Relaxed structures from a DFT study of Te on Sb's site at the Sb core of the 90° Shockley partial in GaSb (F-43m)

They can include metastable forms and reference structures, such as a clean host or a free molecule. Learned potentials proposed many of the starting structures, and made any amorphous part.

The defect in the dipole's cell (Ga288Sb287Te, charge -1), relaxed in r2SCAN:
576
Lattice="21.2393 -21.3152 0.0118 23.7565 21.3152 -0.032 0 0 17.3492" pbc="T T T"
Sb 22.103 -18.212 0.029
Ga 24.578 -17.309 0.023
Sb 16.932 -14.691 0.01
Sb 24.473 -14.65 0.013
Ga 19.44 -13.785 0.013
Ga 26.94 -13.711 0.003
Sb 11.878 -11.137 0.012
Sb 19.43 -11.116 0.01
Sb 26.917 -11.068 -0.002
Ga 21.94 -10.222 0.005
Sb 21.992 -7.558 0.008
Ga 16.986 -6.667 0.001
Ga 24.501 -6.656 0.001
Ga 9.322 -6.629 0.014
Sb 32.003 -4.054 0.001
Sb 9.233 -3.958 0.021
Sb 17.116 -4.002 -0.002
Sb 24.638 -3.996 0.007
Ga 4.175 -3.1 0.026
Ga 19.669 -3.126 0.005
Ga 27.15 -3.083 -0.003
Sb 34.99 -0.599 -0.002
Sb 20.016 -0.476 0.005
Sb 41.361 -0.495 -0.001
Sb 27.454 -0.433 0.009
Ga 38.813 0.318 -0.002
Ga 22.534 0.438 -0.003
Ga 29.99 0.461 -0.006
Sb 38.273 2.967 -0.009
Sb 22.841 3.09 -0.004
Sb 30.392 3.105 -0.007
Sb 15.509 3.226 -0.002
Ga 32.994 3.931 -0.011
Ga 17.988 4.041 -0.003
Ga 25.361 4 -0.007
Ga 40.766 3.952 -0.013
Sb 33.057 6.618 -0.013
Sb 18.066 6.673 -0.01
Sb 25.495 6.662 -0.009
Ga 20.553 7.543 -0.009
Ga 35.608 7.469 -0.017
Ga 28.014 7.555 -0.011
Sb 20.591 10.188 -0.012
Sb 28.066 10.221 -0.011
Ga 15.625 11.017 -0.013
Ga 23.075 11.096 -0.011
Ga 30.583 11.108 -0.014
Sb 23.049 13.75 -0.011
Sb 30.567 13.778 -0.016
Ga 18.096 14.551 -0.012
Ga 25.538 14.654 -0.01
Sb 25.439 17.311 -0.007
Ga 20.441 18.17 -0.008
Sb 3.812 -0.442 0.121
Ga 8.607 0.436 0.083
Ga 1.28 0.452 0.074
Ga 14.944 0.665 0.344
Ga 12.657 0.659 1.347
Sb 13.242 -3.875 2.006
Sb 11.864 3.152 2.026
Sb 30.632 -11.07 2.14
Ga 13.184 -6.569 2.095
Ga 15.869 -3.062 2.146
Ga 7.027 4.067 2.126
Ga 14.278 4.142 2.13
Ga 9.414 7.612 2.099
Sb 18.333 -18.23 2.19
Ga 20.825 -17.319 2.192
Sb 20.721 -14.661 2.182
Sb 28.184 -14.605 2.154
Ga 15.625 -13.838 2.181
Ga 23.215 -13.765 2.177
Sb 15.642 -11.141 2.171
Sb 23.194 -11.105 2.172
Ga 10.628 -10.187 2.183
Ga 18.162 -10.233 2.181
Ga 25.686 -10.195 2.171
Ga 33.133 -10.244 2.155
Sb 18.217 -7.556 2.187
Sb 33.111 -7.606 2.157
Sb 10.647 -7.483 2.177
Sb 25.733 -7.541 2.17
Ga 35.63 -6.898 2.161
Ga 20.745 -6.673 2.179
Ga 28.231 -6.644 2.157
Te 35.632 -4.208 2.172
Sb 5.479 -3.964 2.2
Sb 20.882 -4.008 2.19
Sb 28.351 -3.99 2.163
Ga 38.14 -3.171 2.166
Ga 23.413 -3.103 2.178
Ga 30.848 -3.09 2.16
Ga 7.987 -3.023 2.233
Sb 37.612 -0.605 2.179
Sb 31.183 -0.454 2.161
Sb 16.409 -0.441 2.244
Sb 23.7 -0.449 2.193
Ga 33.745 0.324 2.158
Ga 18.902 0.427 2.204
Ga 42.517 0.436 2.174
Ga 26.233 0.466 2.176
Sb 34.236 2.984 2.159
Sb 4.591 3.108 2.179
Sb 19.141 3.084 2.167
Sb 26.592 3.115 2.164
Ga 36.884 3.78 2.158
Ga 21.636 3.982 2.169
Ga 29.145 4.003 2.161
Sb 36.866 6.51 2.152
Sb 21.764 6.64 2.162
Sb 29.267 6.672 2.159
Sb 14.345 6.754 2.159
Ga 16.848 7.54 2.16
Ga 24.262 7.55 2.162
Ga 31.81 7.541 2.157
Sb 16.868 10.169 2.156
Sb 24.316 10.211 2.16
Sb 31.858 10.225 2.154
Ga 19.352 11.05 2.158
Ga 26.819 11.115 2.16
Sb 19.331 13.689 2.156
Sb 26.806 13.779 2.161
Ga 21.795 14.624 2.157
Ga 29.313 14.684 2.162
Sb 21.689 17.274 2.156
Ga 24.151 18.193 2.156
Sb 23.797 20.849 2.175
Ga 5.108 0.466 2.269
Sb 7.694 -0.356 2.423
Sb 12.671 -0.385 3.875
Ga 12.09 -2.986 4.228
Ga 10.666 4.112 4.225
Sb 16.935 -14.7 4.348
Sb 24.472 -14.647 4.345
Ga 26.952 -13.745 4.336
Sb 11.88 -11.139 4.348
Sb 19.434 -11.124 4.344
Sb 26.923 -11.091 4.334
Ga 14.387 -10.192 4.329
Ga 21.942 -10.227 4.342
Ga 29.408 -10.196 4.317
Sb 21.999 -7.564 4.34
Sb 29.434 -7.551 4.326
Sb 14.417 -7.491 4.304
Ga 24.504 -6.652 4.337
Ga 31.929 -6.699 4.339
Sb 31.998 -4.06 4.32
Sb 24.647 -3.995 4.339
Ga 27.158 -3.083 4.334
Sb 34.98 -0.593 4.325
Sb 27.46 -0.434 4.331
Ga 29.993 0.462 4.33
Sb 38.271 2.969 4.33
Sb 15.426 3.096 4.277
Sb 22.848 3.092 4.34
Sb 30.392 3.105 4.329
Sb 8.196 3.231 4.329
Ga 32.993 3.931 4.328
Ga 40.768 3.946 4.327
Ga 17.917 3.964 4.328
Ga 25.369 4.007 4.335
Sb 18.038 6.616 4.326
Sb 33.058 6.617 4.325
Sb 10.648 6.743 4.251
Sb 25.506 6.671 4.33
Ga 20.528 7.511 4.329
Ga 35.61 7.467 4.321
Ga 13.125 7.603 4.327
Ga 28.027 7.574 4.327
Sb 13.121 10.227 4.324
Sb 20.576 10.163 4.328
Sb 28.09 10.246 4.326
Ga 15.628 11.024 4.319
Ga 23.06 11.081 4.327
Ga 30.614 11.153 4.322
Sb 15.631 13.652 4.338
Sb 23.035 13.738 4.327
Sb 30.632 13.84 4.323
Ga 18.1 14.557 4.323
Ga 25.522 14.642 4.325
Sb 25.413 17.299 4.326
Ga 20.445 18.175 4.322
Sb 22.106 -18.208 4.359
Ga 24.584 -17.302 4.356
Ga 19.442 -13.791 4.351
Ga 16.961 -6.631 4.355
Ga 9.405 -6.512 4.355
Sb 39.256 -4.13 4.353
Sb 17.056 -3.955 4.367
Sb 9.431 -3.797 4.361
Ga 34.459 -3.159 4.421
Ga 4.14 -3.111 4.355
Ga 19.63 -3.106 4.355
Sb 3.769 -0.452 4.363
Sb 19.968 -0.455 4.437
Sb 41.361 -0.491 4.354
Ga 38.809 0.321 4.359
Ga 15.153 0.421 4.396
Ga 22.505 0.44 4.387
Ga 1.252 0.454 4.355
Ga 8.8 0.667 4.69
Ga 11.08 0.652 5.698
Sb 11.816 3.147 6.374
Ga 9.417 7.586 6.439
Sb 18.338 -18.235 6.53
Ga 20.829 -17.323 6.529
Sb 20.723 -14.662 6.521
Sb 28.176 -14.603 6.521
Ga 15.622 -13.839 6.51
Ga 23.219 -13.767 6.517
Sb 15.643 -11.143 6.494
Sb 23.195 -11.106 6.512
Sb 30.63 -11.09 6.48
Ga 10.628 -10.191 6.515
Ga 18.164 -10.243 6.509
Ga 25.686 -10.195 6.5
Ga 33.117 -10.236 6.502
Sb 18.226 -7.57 6.505
Sb 33.12 -7.611 6.506
Sb 10.645 -7.489 6.52
Sb 25.733 -7.539 6.504
Ga 35.616 -6.823 6.51
Ga 20.751 -6.681 6.507
Ga 13.179 -6.573 6.492
Ga 28.23 -6.64 6.498
Sb 35.644 -4.218 6.519
Sb 5.45 -3.992 6.512
Sb 20.893 -4.019 6.506
Sb 28.358 -3.987 6.5
Sb 13.229 -3.877 6.482
Ga 38.059 -3.209 6.518
Ga 23.424 -3.111 6.508
Ga 30.864 -3.1 6.505
Ga 7.949 -3.049 6.509
Sb 37.613 -0.622 6.529
Sb 23.758 -0.46 6.52
Sb 31.175 -0.458 6.499
Ga 33.743 0.312 6.506
Ga 42.558 0.433 6.52
Ga 26.274 0.466 6.507
Sb 34.234 2.976 6.495
Sb 4.58 3.119 6.517
Sb 19.111 3.074 6.505
Sb 26.601 3.117 6.502
Ga 36.88 3.778 6.497
Ga 14.3 4.009 6.463
Ga 21.62 3.97 6.501
Ga 29.15 4.006 6.499
Ga 7.029 4.074 6.523
Sb 36.864 6.509 6.49
Sb 21.756 6.63 6.499
Sb 14.325 6.661 6.48
Sb 29.269 6.674 6.496
Ga 16.82 7.511 6.488
Ga 24.255 7.541 6.496
Ga 31.811 7.542 6.492
Sb 16.854 10.15 6.488
Sb 24.31 10.202 6.495
Sb 31.857 10.226 6.491
Ga 19.34 11.044 6.493
Ga 26.812 11.104 6.493
Sb 19.324 13.687 6.497
Sb 26.792 13.766 6.492
Ga 21.79 14.627 6.495
Ga 29.297 14.662 6.485
Sb 21.692 17.28 6.494
Ga 24.158 18.198 6.499
Sb 23.858 20.862 6.521
Ga 15.821 -3.023 6.559
Sb 7.35 -0.431 6.615
Ga 18.663 0.432 6.596
Ga 4.87 0.458 6.566
Sb 16.064 -0.36 6.745
Sb 11.075 -0.415 8.205
Ga 29.408 -10.191 8.649
Sb 14.45 -7.541 8.639
Ga 11.733 -3.013 8.554
Ga 10.68 4.094 8.56
Sb 10.638 6.725 8.607
Ga 13.124 7.573 8.644
Sb 13.122 10.204 8.648
Sb 22.103 -18.212 8.703
Ga 24.578 -17.309 8.697
Sb 16.932 -14.69 8.684
Sb 24.473 -14.65 8.687
Ga 19.441 -13.784 8.688
Ga 26.939 -13.711 8.677
Sb 11.878 -11.137 8.686
Sb 19.43 -11.115 8.684
Sb 26.917 -11.067 8.673
Ga 14.397 -10.227 8.665
Ga 21.94 -10.221 8.68
Sb 21.993 -7.558 8.682
Sb 29.441 -7.547 8.661
Ga 16.986 -6.667 8.676
Ga 24.502 -6.655 8.677
Ga 31.932 -6.683 8.673
Ga 9.322 -6.629 8.689
Sb 39.26 -4.126 8.676
Sb 9.232 -3.959 8.696
Sb 17.117 -4.002 8.673
Sb 24.642 -3.996 8.681
Sb 32.019 -4.045 8.671
Ga 34.506 -3.201 8.68
Ga 4.175 -3.101 8.699
Ga 19.67 -3.126 8.68
Ga 27.156 -3.084 8.672
Sb 34.982 -0.616 8.659
Sb 20.016 -0.476 8.681
Sb 41.357 -0.494 8.678
Sb 27.455 -0.433 8.684
Ga 38.81 0.326 8.689
Ga 22.535 0.439 8.672
Ga 1.28 0.451 8.746
Ga 29.992 0.458 8.676
Sb 38.272 2.972 8.667
Sb 8.259 3.116 8.661
Sb 22.841 3.09 8.671
Sb 30.393 3.103 8.667
Sb 15.509 3.227 8.673
Ga 32.994 3.929 8.664
Ga 17.987 4.042 8.671
Ga 25.361 4 8.668
Ga 40.768 3.953 8.662
Sb 33.057 6.617 8.661
Sb 18.065 6.675 8.664
Sb 25.495 6.661 8.667
Ga 20.553 7.545 8.666
Ga 35.608 7.469 8.659
Ga 28.014 7.555 8.665
Sb 20.589 10.189 8.664
Sb 28.065 10.221 8.664
Ga 15.627 11.017 8.658
Ga 23.073 11.098 8.663
Ga 30.583 11.107 8.662
Sb 15.618 13.64 8.658
Sb 23.047 13.752 8.664
Sb 30.567 13.777 8.66
Ga 18.081 14.559 8.661
Ga 25.536 14.654 8.665
Sb 25.439 17.311 8.665
Ga 20.443 18.17 8.662
Sb 3.812 -0.442 8.793
Ga 8.607 0.435 8.757
Ga 14.944 0.666 9.018
Ga 12.657 0.66 10.021
Sb 13.242 -3.875 10.681
Sb 11.864 3.152 10.701
Sb 28.182 -14.607 10.828
Sb 15.643 -11.139 10.845
Sb 23.195 -11.104 10.847
Sb 30.629 -11.075 10.814
Ga 25.686 -10.194 10.846
Ga 33.126 -10.244 10.829
Sb 33.13 -7.614 10.833
Sb 25.735 -7.54 10.844
Ga 35.627 -6.814 10.835
Ga 13.184 -6.57 10.77
Ga 28.232 -6.644 10.832
Sb 35.638 -4.209 10.84
Sb 28.36 -3.99 10.837
Ga 38.063 -3.219 10.844
Ga 15.869 -3.061 10.821
Ga 30.861 -3.096 10.836
Sb 31.199 -0.457 10.833
Ga 33.769 0.322 10.836
Ga 42.521 0.436 10.849
Sb 34.241 2.984 10.832
Sb 19.14 3.086 10.841
Sb 26.593 3.113 10.839
Ga 36.885 3.784 10.834
Ga 21.636 3.984 10.844
Ga 29.147 4.001 10.835
Ga 7.025 4.065 10.8
Ga 14.278 4.142 10.805
Sb 36.867 6.513 10.827
Sb 21.763 6.641 10.837
Sb 29.267 6.67 10.834
Sb 14.345 6.755 10.834
Ga 16.847 7.542 10.834
Ga 31.811 7.537 10.833
Ga 9.411 7.609 10.773
Ga 24.261 7.551 10.836
Sb 16.866 10.171 10.831
Sb 24.314 10.212 10.835
Sb 31.858 10.223 10.83
Ga 19.348 11.056 10.832
Ga 26.817 11.116 10.835
Sb 19.323 13.695 10.83
Sb 26.804 13.78 10.836
Ga 21.788 14.626 10.83
Ga 29.312 14.684 10.836
Sb 21.691 17.277 10.829
Ga 24.153 18.192 10.83
Sb 23.801 20.849 10.849
Sb 18.334 -18.23 10.865
Ga 20.826 -17.319 10.866
Sb 20.721 -14.66 10.856
Ga 15.625 -13.836 10.855
Ga 23.216 -13.765 10.851
Ga 10.629 -10.188 10.858
Ga 18.163 -10.232 10.855
Sb 18.217 -7.555 10.862
Sb 10.647 -7.483 10.851
Ga 20.745 -6.673 10.854
Sb 5.477 -3.964 10.875
Sb 20.886 -4.008 10.865
Ga 23.417 -3.104 10.853
Ga 7.986 -3.023 10.908
Sb 37.626 -0.628 10.858
Sb 16.409 -0.441 10.919
Sb 23.701 -0.449 10.869
Ga 18.902 0.428 10.879
Ga 5.107 0.464 10.943
Ga 26.235 0.464 10.85
Sb 4.589 3.107 10.853
Sb 7.693 -0.356 11.097
Sb 12.67 -0.385 12.549
Ga 12.09 -2.986 12.902
Ga 10.665 4.111 12.9
Sb 10.647 6.743 12.925
Sb 22.106 -18.207 13.034
Ga 24.584 -17.302 13.031
Sb 16.936 -14.698 13.023
Sb 24.471 -14.647 13.019
Ga 19.444 -13.79 13.025
Ga 26.952 -13.745 13.011
Sb 11.88 -11.139 13.023
Sb 19.435 -11.123 13.018
Sb 26.923 -11.09 13.008
Ga 14.387 -10.192 13.004
Ga 21.943 -10.227 13.016
Ga 29.408 -10.194 12.99
Sb 22 -7.564 13.015
Sb 14.417 -7.491 12.978
Sb 29.439 -7.549 12.999
Ga 24.504 -6.653 13.011
Ga 31.932 -6.687 12.996
Ga 16.961 -6.631 13.029
Ga 9.405 -6.512 13.029
Sb 39.267 -4.123 13.007
Sb 17.057 -3.955 13.041
Sb 24.651 -3.996 13.015
Sb 32.017 -4.047 13.003
Sb 9.43 -3.797 13.036
Ga 34.506 -3.207 13.001
Ga 4.138 -3.111 13.031
Ga 19.631 -3.106 13.028
Ga 27.164 -3.084 13.007
Sb 34.987 -0.621 13.001
Sb 3.77 -0.451 13.038
Sb 41.368 -0.491 13.028
Sb 27.464 -0.434 13.005
Ga 38.818 0.324 13.016
Ga 1.254 0.455 13.03
Ga 29.999 0.458 12.998
Sb 38.272 2.971 13.004
Sb 15.426 3.096 12.951
Sb 22.848 3.092 13.014
Sb 30.394 3.103 13.004
Sb 8.196 3.231 13.003
Ga 32.997 3.924 13.003
Ga 40.768 3.948 13.002
Ga 17.916 3.966 13.003
Ga 25.369 4.006 13.009
Sb 18.036 6.619 13.001
Sb 33.06 6.612 13.001
Sb 25.506 6.671 13.004
Ga 20.527 7.514 13.004
Ga 35.611 7.467 12.996
Ga 13.124 7.604 13.002
Ga 28.027 7.573 13.001
Sb 13.123 10.227 12.996
Sb 20.573 10.166 13.001
Sb 28.089 10.246 13
Ga 15.63 11.029 12.998
Ga 23.058 11.082 13.002
Ga 30.613 11.153 12.997
Sb 15.622 13.649 12.991
Sb 23.033 13.74 13
Sb 30.632 13.84 12.997
Ga 18.087 14.564 12.999
Ga 25.52 14.643 13
Sb 25.412 17.3 13.003
Ga 20.451 18.173 13.001
Sb 19.968 -0.455 13.111
Ga 15.153 0.421 13.07
Ga 22.506 0.44 13.061
Ga 8.8 0.667 13.365
Ga 11.079 0.652 14.372
Sb 11.816 3.147 15.048
Ga 14.3 4.009 15.138
Ga 9.418 7.587 15.113
Sb 18.337 -18.234 15.204
Ga 20.828 -17.323 15.204
Sb 20.723 -14.662 15.196
Sb 28.176 -14.602 15.195
Ga 15.623 -13.839 15.185
Ga 23.219 -13.767 15.192
Sb 15.643 -11.143 15.169
Sb 23.195 -11.105 15.187
Sb 30.63 -11.089 15.152
Ga 10.628 -10.191 15.19
Ga 18.165 -10.243 15.184
Ga 25.686 -10.195 15.174
Ga 33.118 -10.234 15.17
Sb 18.226 -7.57 15.179
Sb 33.123 -7.608 15.166
Sb 10.645 -7.489 15.195
Sb 25.733 -7.539 15.179
Ga 35.619 -6.817 15.161
Ga 20.751 -6.681 15.182
Ga 13.179 -6.573 15.167
Ga 28.23 -6.641 15.167
Sb 35.646 -4.212 15.166
Sb 5.45 -3.992 15.187
Sb 20.893 -4.019 15.18
Sb 28.358 -3.988 15.181
Sb 13.229 -3.877 15.156
Ga 38.065 -3.207 15.166
Ga 23.423 -3.111 15.181
Ga 30.863 -3.097 15.169
Ga 7.949 -3.049 15.184
Ga 15.82 -3.023 15.233
Sb 37.622 -0.62 15.18
Sb 23.759 -0.461 15.194
Sb 31.181 -0.456 15.172
Ga 33.753 0.306 15.168
Ga 42.561 0.435 15.191
Ga 4.87 0.458 15.242
Ga 26.275 0.466 15.18
Sb 34.238 2.973 15.175
Sb 4.58 3.12 15.192
Sb 19.111 3.073 15.179
Sb 26.601 3.117 15.176
Ga 36.882 3.778 15.171
Ga 21.619 3.97 15.174
Ga 29.151 4.005 15.172
Ga 7.03 4.075 15.198
Sb 36.865 6.509 15.166
Sb 21.756 6.631 15.172
Sb 14.325 6.661 15.155
Sb 29.269 6.673 15.17
Ga 16.819 7.512 15.166
Ga 24.255 7.541 15.17
Ga 31.811 7.541 15.166
Sb 16.855 10.151 15.166
Sb 24.309 10.203 15.168
Sb 31.857 10.226 15.165
Ga 19.341 11.044 15.169
Ga 26.812 11.104 15.167
Sb 19.324 13.687 15.164
Sb 26.792 13.766 15.166
Ga 21.79 14.625 15.171
Ga 29.297 14.663 15.159
Sb 21.692 17.278 15.173
Ga 24.157 18.198 15.178
Sb 23.861 20.863 15.197
Sb 7.35 -0.43 15.29
Ga 18.663 0.432 15.27
Sb 16.064 -0.36 15.419
Sb 11.075 -0.415 16.879
Ga 11.734 -3.013 17.228
Ga 10.681 4.095 17.235
Ga 14.397 -10.227 17.34
Ga 29.409 -10.193 17.321
Sb 14.45 -7.541 17.313
Sb 29.436 -7.549 17.334
Ga 31.928 -6.692 17.328
Sb 39.253 -4.135 17.331
Ga 34.468 -3.165 17.27
Sb 8.26 3.117 17.336
Sb 10.638 6.726 17.282
Ga 13.124 7.573 17.318
Sb 13.121 10.206 17.319
Sb 15.627 13.647 17.31
